compound & case & functional & remark & binding energy Eb referenced to an isolated F atom, positive for a bound state, with the defect charge unchanged at 0 [eV] & E_bind(F) (relative to the isolated atom, εF at the VBM of Si0.75Ge0.25, positive if exothermic) [eV] & fluorine binding energy referenced to the isolated atom (Fermi energy at the center of the Si0.75Ge0.25 bandgap, positive if favorable) [eV] & F binding energy relative to the gas-phase atom (positive when bound, electron chemical potential at the Si0.75Ge0.25 CBM) [eV] \\
\hline
an N dangling bond (backed by two Si) with added F near the interface of nitrided SiO2 on Si0.75Ge0.25(110) strained to Si & 0.2 Å into the Si0.75Ge0.25 from interface 2 & HSE06 & one site in one model; the defect moves or rebonds away from this site; the site was built around H, so may be tight; a lower structure may be missing; not checked against measurements & 1.02 & 0.67 & 1.02 & 1.02 \\